1. Pb₃Sr [Pm3̄m, No. 221]: PBE+D3(BJ) formation energy per atom -0.39 eV per atom
2. ZrSi3O8 [P-4m2]: r2SCAN formation energy per atom -3.06 eV per atom
3. NbZr₂N₃ [Cmcm, No. 63]: PBE formation energy per atom -1.50 eV per atom
4. B₆N₅As [Cm, No. 8]: SevenNet-l3i5 (machine-learned potential) (remark: doubtful: it includes the strain energy of another functional's geometry) formation energy per atom -0.86 eV per atom